Calculated properties

crystal & symmetry & system & functional & result \\
\hline
CdB$_2$GeO$_6$ & R$\bar{3}$ & - & RPA@r²SCAN & heat of formation -2.17 eV atom⁻¹ \\
V$_2$MoCr & Fm$\bar{3}$m & +0.75% uniaxial strain along [110] & LDA & V/N 12.7 Å^3/atom \\
TaNi4 & I4/m & - & r²SCAN & min. optical phonon freq. at Γ (imag. as negative) 167.4 1/cm \\
LaCuZnGa$_2$ & I$\bar{4}$m2 & - & HSE12+SOC & calculated bandgap energy 0.00 eV \\
SrRhSn & P4/nmm & +2% uniaxial strain along [110] & r²SCAN & min. optical phonon freq. at Γ (imag. as negative) 74.79 1/cm \\
BeZnS$_2$ & P3m1 & -3% uniaxial strain along [1-100] & PBEsol0 & calculated lowest direct bandgap 4.883 eV \\
CsAlS$_2$ & C2/c & - & MACE-MPA-0 (machine-learned potential) & V/N 32.3 Å^3/atom \\
ScCoRhSi2 & I-4m2 & - & HSE & calculated bandgap energy 0.00 eV \\